Computed values

Within HSE06, CsIrO₂ (cesium iridium oxide) in P3̄m1, #164 is found to have a computed minimum direct band gap of 2.939 eV, a G_VRH of 55.65 GPa, an E_VRH of 145.4 GPa, a c11 of 306.6 GPa, a c12 of 80.20 GPa and a c13 of 32.23 GPa. Within rSCAN, Pb2CdSnS4 in R-3m is found to have a computed minimum direct band gap of 0.626 eV. Within mBEEF, Zn₃HgW₂O₈ (zinc mercury tungsten oxide) in P1, #1 is found to have a computed minimum direct band gap of 1.524 eV. CsGaSe2 in C2/c (at 2 GPa) was studied in r2SCAN50, where its computed minimum direct band gap equals 6.188 eV. Within RS-DDH, Si3GeC6 in Cm is found to have a computed minimum direct band gap of 1.788 eV. Mg4ZnO5 in R-3m (+1.6% biaxial strain in the (0001) plane, other dimensions held) was studied in HSE06, where its computed minimum direct band gap equals 5.092 eV. InGa3P3As in R3m (-1.5% biaxial strain in the (0001) plane, other dimensions held) was studied in evGW@r2SCAN, where its computed minimum direct band gap equals 1.499 eV. Within EV93, RbSr₂O₆At in R3̄, #148 is found to have a computed minimum direct band gap of 1.967 eV. Within PBEsol+D3, SrLaAuSTe₂ in Cmcm, #63 ((001) biaxial strain, ε = -1.6%) is found to have a computed minimum direct band gap of 0.780 eV. Within HLE16, ordered Cs₀.₇₅Rb₁.₂₅Se in Pm, #6 (lattice parameters set to Cs₃Rb₅Te₄ values) is found to have a computed minimum direct band gap of 2.727 eV. Within HSE06, Na₂TaBiO₆ (sodium tantalum bismuth oxide) in R3, #146 (biaxially strained by +1.6% in the (101̄0) plane, cell otherwise fixed) is found to have a computed minimum direct band gap of 2.682 eV. ScCdAlO₄ (scandium cadmium aluminum oxide) in R3m, #160 was studied in HSE06, where its computed minimum direct band gap equals 3.748 eV.